Computed values

Al₂B₃N₅ (R3m, rhombohedral), -0.75% (0001) biaxial strain by DFT (r2SCAN) → computed energy band gap 3.3 eV